We ran HSE06-D3(BJ)//r2SCAN+rVV10 on the reaction N-AlMe2* + NH3 → N-AlMe(NH2)* + CH4 (co-reactant's ligand exchange; following N-H* + AlMe3 → N-AlMe2* + CH4; the grafted Al is bonded to one N and two NH2 of the surface) on β-Si3N4 (0001) surface with NH2 and NH densities of 6.0 and 6.0 nm⁻², respectively (A = 1.50 nm² per surface cell) (remark: not checked against measurements) and found that its pre-reaction adsorption energy, negative when bound is -0.42 eV, its overall reaction energy, from separated reactants to separated products is -0.85 eV, its reaction energy for the lowest-energy site found, between separated reactants and separated products is -1.21 eV, its energy change from separated reactants to products still adsorbed on the surface is -1.02 eV and its ΔE_des of the gaseous product is 0.16 eV.
When the reaction SiH2Cl2(g) → SiH2Cl* + Cl* (dissociative adsorption) at two neighbouring top atoms (bare Si and bare Si) on otherwise H-covered Si(111) (1.15 nm² cell) is calculated with r2SCAN+rVV10 (remark: not checked against measurements), the pre-reaction adsorption energy, negative when bound is -0.32 eV and the E(product) − E(separated reactants) is -2.52 eV.
We ran rev-vdW-DF2//r2SCAN+rVV10 on the reaction H2O(g) → OH* + H* (dissociative adsorption; OH goes to the In rest atom and H to the In adatom) at an adatom and the nearest rest atom (bare In and bare In) on clean InN(0001)-2×2 with In adatoms (1.30 nm² cell) (remark: not checked against measurements; its electronic state is in doubt) and found that its pre-reaction adsorption energy, negative when bound is -0.83 eV and its E(product) − E(separated reactants) is -1.52 eV.
We ran rev-vdW-DF2//r2SCAN+rVV10 on the reaction SiH2Cl2(g) → SiHCl2* + H* (dissociative adsorption) at the two atoms of one dimer (bare Si and bare Si) on clean Si(001)-2×1, with one C atom just under the site (2.36 nm² cell) (remark: not checked against measurements) and found that its pre-reaction adsorption energy, negative when bound is -0.50 eV and its E(product) − E(separated reactants) is -2.27 eV.
We ran HSE06-D3(BJ)//r2SCAN+rVV10 with a ωB97M-V cluster correction on the etch step (*O)SiF3 + CHF3(g) → *OCHF2 + SiF4(g) (CHF3 breaking the last Si-O back bond; once the site has reacted with 2 HF) on hydroxylated α-cristobalite SiO2(101) (4.9 OH/nm², single silanols) (simulation cell of 1.63 nm²) (remark: not checked against measurements) and found that its initial-state adsorption energy Ead (negative for binding) is -0.28 eV, its energy of the separated products relative to the separated reactants is 0.04 eV, its relative energy of the adsorbed product state (separated reactants = 0) is -0.38 eV and its E_des of the gaseous product is 0.42 eV.
When the etch step HBr(g) → Br (on 1 Zn) + H (on 1 S) (HBr splitting its H-Br bond, starting over Zn and S) on bare zinc-blende ZnS(110) (surface area of 1.22 nm² per cell) is calculated with RPBE//r2SCAN+rVV10 (remark: not checked against measurements), the binding energy of the reactant on the surface before reaction (negative if bound) is 0.05 eV and the energy of the product relative to the separated reactants is -0.12 eV.
When the reaction Ru(dmbd)(CO)3 → Ru(dmbd)(CO)2* + CO* (dissociative adsorption; dmbd = 2,3-dimethylbutadiene) on clean (110) surface of Ta (A = 1.23 nm² per surface cell) is calculated with RPBE//r2SCAN+rVV10 (remark: not checked against measurements), the pre-reaction adsorption energy, negative when bound is -4.05 eV and the E(product) − E(separated reactants) is -4.44 eV.
We ran rev-vdW-DF2//r2SCAN+rVV10 on the reaction O-In(NMe2)2* + H2O → O-In(NMe2)(OH)* + HNMe2 (co-reactant's ligand exchange; following O-H* + In(NMe2)3 → O-In(NMe2)2* + HNMe2; the grafted In is bonded to one O and one OH of the surface) on amorphous InGaZnO4 with 6.9×10¹⁴ OH/cm² (A = 1.16 nm² per surface cell) (remark: not checked against measurements; one patch of a glass that a learned potential made) and found that its pre-reaction adsorption energy, negative when bound is -0.64 eV, its overall reaction energy, from separated reactants to separated products is 0.03 eV, its reaction energy for the lowest-energy site found, between separated reactants and separated products is -0.26 eV, its energy change from separated reactants to products still adsorbed on the surface is -1.28 eV and its ΔE_des of the gaseous product is 1.31 eV.
When the reaction O-H* + ZrCl4 → O-ZrCl3* + HCl (first ligand exchange) on Ge(100)-(2×1) with OH-Ge-Ge-H dimers, all oriented the same way along the row (A = 1.28 nm² per surface cell) is calculated with r2SCAN+rVV10 (remark: not checked against measurements), the pre-reaction adsorption energy, negative when bound is -1.63 eV, the overall reaction energy, from separated reactants to separated products is -0.69 eV, the energy change from separated reactants to products still adsorbed on the surface is -0.85 eV and the ΔE_des of the gaseous product is 0.16 eV.
When the reaction SiH2Cl2(g) → SiH2Cl* + Cl* (dissociative adsorption; the two halves go to facing atoms of two dimer rows) at whichever two nearby dimer atoms give the lowest path (bare Ge and bare Ge) on clean Si(001)-2×1, with its top layer of Ge (2.36 nm² cell) is calculated with rev-vdW-DF2//r2SCAN+rVV10 (remark: not checked against measurements), the pre-reaction adsorption energy, negative when bound is -0.45 eV, the E(product) − E(separated reactants) is -0.98 eV and the best-site reaction energy, separated reactants to product (best of the sites found) is -1.36 eV.
When the reaction Hf(NMe2)4 → Hf(NMe2)3* + NMe2* (dissociative adsorption) on bare TiN(100) (1.16 nm² cell) is calculated with r2SCAN+rVV10 (remark: not checked against measurements; its electronic state is in doubt), the pre-reaction adsorption energy, negative when bound is -3.03 eV, the E(product) − E(separated reactants) is -2.49 eV and the best-site reaction energy, separated reactants to product (best of the sites found) is -2.55 eV.
When the etch step *Al + *OH + HF(g) → *Al-F + H2O(g) (HF turning OH into H2O) on AlN(0001), with OH on three in four of the top Al atoms and H2O on the rest (1.00 nm² cell) is calculated with ωB97M-V//r2SCAN+rVV10 (remark: not checked against measurements; other bonds change too; the polar slab has an unscreened field; the surface is metastable, as it has a lower form), the binding energy of the reactant on the surface before reaction (negative if bound) is -0.72 eV.
When the reaction O-H* + InMe3 → O-InMe2* + CH4 (first ligand exchange) on hydroxylated anatase TiO2(001) surface with a terminal OH density of 4.7 nm⁻² (A = 1.28 nm² per surface cell) is calculated with rev-vdW-DF2//r2SCAN+rVV10 (remark: not checked against measurements), the pre-reaction adsorption energy, negative when bound is -0.77 eV and the reaction energy for the lowest-energy site found, between separated reactants and separated products is -2.19 eV.
When the ligand transfer F* + AlCl3 → Cl* + AlFCl2, which hands Cl to a top Ga atom (originally bonded to 3 F and 2 O) on fluorinated β-Ga2O3(010), with 11.6 F per nm² (1.37 nm² cell) is calculated with rev-vdW-DF2//r2SCAN+rVV10 (remark: not checked against measurements; the surface is metastable, as it has a lower form), the binding energy of the reactant on the surface before reaction (negative if bound) is -2.15 eV, the net reaction energy including product desorption, relative to the separated reactants is -0.63 eV, the reaction energy with products still adsorbed, relative to the separated reactants is -2.16 eV and the energy change on desorption of the gaseous product is 1.53 eV.
We ran HSE06-D3(BJ)//r2SCAN+rVV10 on the reaction Zn(C2H5)2(g) + NH2* → NH(ZnC2H5)* + C2H6(g) (exchange with a surface group; the two bonds swap partners) at a surface Ga atom on otherwise uncovered (10-10) surface of GaN (H adsorbed on a neighbouring N atom, 1.32 nm² slab cell) (remark: not checked against measurements) and found that its pre-reaction adsorption energy, negative when bound is -1.47 eV, its overall reaction energy, from separated reactants to separated products is -1.74 eV, its energy change from separated reactants to products still adsorbed on the surface is -2.17 eV and its ΔE_des of the gaseous product is 0.43 eV.
When the reaction Si2H6(g) → SiH3* + SiH3* (dissociative adsorption) at the two atoms of one dimer (bare Si and bare Si) on H-passivated Si0.25Ge0.75(001)-2×1, except at the reaction site (A = 2.51 nm² per surface cell) is calculated with HSE06-D3(BJ)//r2SCAN+rVV10 (remark: not checked against measurements; one random arrangement of the alloy), the pre-reaction adsorption energy, negative when bound is -0.63 eV and the E(product) − E(separated reactants) is -2.82 eV.